Simulation summary

ordered PbMg₀.₅Cd₀.₅SnSe₃ (C2), -1.5% (010) biaxial strain by hybrid DFT (HSE06) => theoretical minimum direct energy gap 0.690 eV, E(ε) − E(0) 3.906 meV atom⁻¹, mean in-plane stress σ_∥ (positive = tensile) -1.566 GPa
MgTiF6 (Fm-3m) by DFT (LDA) => theoretical minimum direct energy gap 4.578 eV
ordered Zn₀.₄Mg₀.₆S₀.₈Se₀.₂ (R3m) by hybrid DFT (HSE06) => theoretical minimum direct energy gap 3.187 eV
Al2SbBi (P-4m2) by DFT (LDA) => theoretical minimum direct energy gap 0.675 eV